According to PBEsol+DMFT, the (010) surface of FeIr3Zn2 (space group Cmmm) (6.3 Å film) has a largest long-lived d-shell local moment in the paramagnetic state of 2.584 Bohr magnetons and a largest instantaneous d-shell magnetic moment of 2.810 Bohr magnetons.